DFT results

Ir(111), with a quarter layer of O in fcc hollows (2×2), N atom (in C4H11NSi; bonded to 2 C and Si, and to Ir of the surface) of reacted SiH3(NEt2) (split into C4H11NSi (on Ir and O), OH (with O from the slab, with no bond to the surface) and H (on Ir)), coverage 0.98 per nm² by r2SCAN+rVV10 (remark: other products may be lower) → internuclear distance of the nitrogen-carbon bond 1.50 angstrom, internuclear distance of the nitrogen-silicon bond 1.86 angstrom, r(N_ads–Ir_surf) 2.24 angstrom, Δz above the uppermost heavy atom of the adsorbate-free surface 1.1 angstrom